Computed values

| compound | space group | system | method | full-matrix-element hole mobility [cm²/(V s)] |
|---|---|---|---|---|
| tetragonal TaCu2AgTe4 | #111 | carriers: holes | full matrix elements in PBEsol, on HSE06's bands | 480 |
| 2H-SiC | - | - | full matrix elements in PBEsol, on HSE06's bands | 140 |
| monoclinic CdMg5S6 | #12 | - | full matrix elements in PBEsol, on HSE06's bands | 39 |
| trigonal Sn3AgPt2Th2Tm | #156 | carriers: holes | full matrix elements in PBEsol, on HSE06's bands | 390 |
| CuBTe2 | I-42d | carriers: holes | full matrix elements in PBEsol, on HSE06's bands | 2900 |
| tetragonal Be4Te3S | #121 | carriers: holes | full matrix elements in PBEsol, on HSE06's bands | 290 |
| monoclinic Be5Te4S | #9 | - | full matrix elements in PBEsol, on HSE06's bands | 510 |
| cubic GaAuZr | #216 | carriers: holes | full matrix elements in PBEsol, on HSE06's bands | 66 |